Calculated properties

formula & symmetry & method & remark & electron effective mass m* [m₀] \\
\hline
BeSnPAs & Cc & LAK & - & 0.34 \\
Be2F3I & Cm & LDA & - & 0.45 \\
Sr2Zn2BiSbF2 & P4mm & HSE06 & - & 0.17 \\
Sc4SnO8 & C2/m & LDA & - & 1.37 \\
Rb2SeCl4I2 & I4/m & PBEsol & - & 0.33 \\
Mg4InGaSb2N8 & Pm & r²SCAN & - & 0.18 \\
SrCaMgAsSb & Cmc21 & GLLB-SC & - & 0.34 \\
Li5PSe & P4/mmm & MS0 & - & 0.47 \\
RbKSc2S4 & P-6m2 & HLE17 & - & 1.10 \\
B2Al2NAsP2 & C2 & r²SCAN & - & 0.29 \\
CsSrAlI6 & P312 & TASK & doubtful & 1.54 \\
VSbO5 & P4/nmm & PBEsol+U+D3(BJ)-ATM & doubtful: it relaxed to a cell whose proportions differ from the given one's by over 8% & 1.34 \\
Rb2ZnSnTe4 & I-42m & r²SCAN & - & 0.36 \\
Rh4As4SO3 & Cm & HSE06 & - & 0.79 \\
Sr2KTl3O4 & Cm & r2SCAN+D3(BJ) & - & 0.56 \\
CaInGeH & P3m1 & PBEsol & - & 0.25 \\
Cd2ZnSeTe2 & I-4m2 & HISS & - & 0.12 \\
Ga2Al2Te3Se3 & Cm & vdW-DF-C09 & - & 0.33 \\
Ge6SSe3Te2 & Pmm2 & HSE06 & - & 0.17 \\
NaBaScWO6 & F-43m & PBEsol & doubtful & 0.59 \\
PbZnSe2 & Pmn21 & mBJ & - & 0.54 \\
Al6AsSb5 & P3m1 & HSE06 & - & 0.16 \\
PoTe3Se8 & P2/m & r2SCAN+D3(BJ) & doubtful: the gap is so narrow that the bands may be inverted & 0.09 \\
In3Ga3Sb2As2P2 & Cm & r²SCAN & doubtful: the gap is so narrow that the bands may be inverted & 0.04 \\